Simulation summary

* GaAl5P3As3 (space group #156), +2% biaxial strain in the (0001) plane: PBEsol+D3(BJ) CBM effective mass 0.34 m₀
* InPO4 (indium(III) phosphate) (space group #141): MACE-MPA-0+D3(BJ) (machine-learned potential) ΔH_f -2.21 eV atom⁻¹
* CaTiAsBr (space group #25): revPBE magnetization M 0.48 μ_B/atom
* Ta3NiC4 (space group #71): LAK (remark: doubtful: it includes the strain energy of another functional's geometry) ΔH_f -0.08 eV atom⁻¹
* Ge7Si5 (space group #156): PBE theoretical energy band gap 0.51 eV
* LuNaAsCl, isolated sheet: r2SCAN+D4 (remark: doubtful) conduction band minimum below the vacuum level 4.07 eV
* TiMoAl6 (space group #12): r2SCAN ΔH_f -0.41 eV atom⁻¹
* SnO (stannous oxide), isolated sheet: LDA (remark: without LO-TO splitting) highest Γ-point phonon frequency 540 cm^-1